compound, symmetry, system, method, remark, "ΔE_b for hole capture, q = +1 (classical, from potential energy curves along the configuration coordinate) [eV]"
monoclinic HfO2, P21/c, "interstitial O, net spin 0 μB at charge +2 and 1 μB at charge +1", DD-r2SCAN, "a lower electronic state was found; the host also self-traps holes; such barriers missed their lab check, and real ones can be far lower", 0.12